Simulation summary

We ran optB88-vdW//rev-vdW-DF2 on the reaction Ru(CH2CHCH2)2(cod)* → Ru(cyclo[CCH2CH2CHCHCH2CH2CH])(CH2CHCH2)2* + H* on Ru(0001) precovered with 7.5 NH per nm² (1.59 nm² cell, cod: 1,5-cyclooctadiene) (remark: the same calculation in rev-vdW-DF2 missed its lab check on clean surfaces' barriers; the layer has a lower arrangement that the search missed) and found that its activation barrier relative to the adsorbed reactant is 1.47 eV and its saddle-point energy with respect to the gaseous reactant is 0.41 eV.

We ran rev-vdW-DF2 on BHOC(CF3)(CHC(CF3)(O))(a) → BOC(CF3)(CHC(CF3)(O))(a) + H(a) on rhodium(100) (remark: this method missed its lab check) and found that its activation barrier relative to the adsorbed reactant is 0.25 eV.

We ran rev-vdW-DF2 on CO* → C* + O* on F-precovered Mo(110) (10.7 F atoms/nm²) (cell cross-section 1.12 nm^2) (remark: this method missed its lab check on clean surfaces' barriers; the layer rearranges into a higher form than its reference, and a lower one may exist; the layer has a lower arrangement that the search missed) and found that its activation barrier relative to the adsorbed reactant is 1.08 eV.